DFT results

formula	space group	functional	result
TlMnSe₂	R-3m	r2SCAN	reflectivity (450 nm) 30 %; reflectivity (550 nm) 27 %; reflectivity (633 nm) 29 %; reflectivity (650 nm) 29 %
Na₂InSbCl₆	R3	r2SCAN+rVV10 shifted to the HSE06 gap	ordinary refractive index at 589 nm 2.08; c-axis refractive index at 589 nm 2.07
YZrFe4	F-43m	r2SCAN	magnetization M 1.16 Bohr magnetons per atom
C₁₁H₂₀Cl₃NO₃	P2₁	r2SCAN+rVV10	H–O nearest-neighbor distance 0.97 Å; H–N nearest-neighbor distance 1.04 Å; C–H nearest-neighbor distance 1.09 Å; C–O nearest-neighbor distance 1.24 Å; nearest-neighbour C–C distance 1.52 Å; C–N nearest-neighbor distance 1.52 Å